Calculated properties

Crystal & Symmetry & Method & Remark & Mixing energy relative to LaPdZn and LaPdSn in the Pnma structure [meV per atom] \\
\hline
La$_4$Pd$_4$Zn$_3$Sn & Pm & rev-vdW-DF2 & doubtful: it includes the strain energy of another functional's geometry & 11.01 \\